Simulation summary

Crystal & System & Method & Remark & IIR per cell (in-plane, x + y) [km/mol] \\
\hline
α-cristobalite SiO2(101) with 4.9 single silanols per nm² & band of the rock of CH3 bonded to Si (mixed with the antisymmetric Si-C stretch of CH3 bonded to Si; the 3rd highest in wavenumber of 3 such; one mode per cell) at the reacting site before the step O-SiMe3* + WF6 → O-WF5* + SiMe3F (earlier: SiMe3(NMe2) binds at O-H and loses NMe2 as HNMe2), 1.6 nm² cell & PBEsol & not checked against measurements; rough, from few k-points & 12 \\